## TlNiF₆ (R3̄)
r²SCAN+rVV10 results
elastic shear modulus: 23 GPa
elastic modulus: 60 GPa

## LaFeNi8Ge4 (I4/mcm)
r²SCAN results
formation enthalpy: -0.36 eV/atom

## Ta4C3N (Pm-3m), (100) surface
r²SCAN results
hydrogen adsorption energy calculated with the r²SCAN functional: -0.35 eV
nitrogen adsorption energy calculated with the r²SCAN functional: -0.32 eV
r²SCAN adsorption energy difference ΔE_H* − ΔE_N*: -0.024 eV

## zircon ScVO₄, Hf_V
r²SCAN, against HSE06's band edges results
donor CTL below the CB minimum: 2.82 eV
acceptor transition level relative to the valence band maximum: 1.34 eV
depth of the defect's deepest level from the nearer band edge: 1.34 eV
peak emission energy E_em of the defect: 2.46 eV
classical capture barrier height in the configuration coordinate diagram: 1.88 eV

## SrBe₂P₂(103) surface (I4/mmm)
the study of adsorption in HSE06+D4 (starting from r²SCAN's structures) results
adsorption energy ΔE_O calculated with HSE06+D4: -0.11 eV
adsorption energy ΔE_S calculated with HSE06+D4: -0.75 eV
oxygen adsorption energy minus sulfur adsorption energy using HSE06 with the D4 dispersion correction: 0.644 eV

## Sr₂Cu₃O₅(111) surface (Cmmm)
r²SCAN results
remark: may be polar
surface formation energy: 1.02 J/m^2

## 211 MAX phase Ta₂AlC(0001) surface
learned potential, on a structure that it relaxed and DFT didn't results
ML-potential ΔE_ads(CO) on the ML-relaxed, not DFT-relaxed, structure: -2.23 eV

## BaAl₃Si (I4mm)
r²SCAN results
average formation energy E_f for a vacancy set: 0.82 eV